Simulation summary

PBEsol run on nadorite (PbSbO2Cl), (100)-oriented surface, film thickness 8.5 Å finished: electron affinity (EA) = 4.62 eV
LDA run on ordered Mg0.5Zn0.5Se (11-20) surface (R3m), film thickness 6.1 Å finished: electron affinity (EA) = 3.73 eV
HSE06@PBE run on WMoS2Se2 (Cm), sheet, 2 layers (remark: doubtful) finished: electron affinity (EA) = 3.57 eV
LAK run on Ga2AlAs3 (100) surface (I-4m2), film thickness 4.1 Å finished: electron affinity (EA) = 3.61 eV
PBE run on γ-GaSe, two-dimensional crystal, 4 layers thick (remark: doubtful) finished: electron affinity (EA) = 4.14 eV [lab value: GaSe (phase not stated): electron affinity 3.35 eV]
r2SCAN run on WMoO6 (Pmn21), sheet, 1 layer (remark: doubtful) finished: electron affinity (EA) = 6.99 eV
HSE06@PBE run on PbHgSe2 (R3m), sheet, 2 layers (remark: doubtful) finished: electron affinity (EA) = 5.58 eV
LDA run on ordered MoS1.5Se0.5 (Cm), two-dimensional crystal, 1 layer thick (remark: doubtful) finished: electron affinity (EA) = 4.56 eV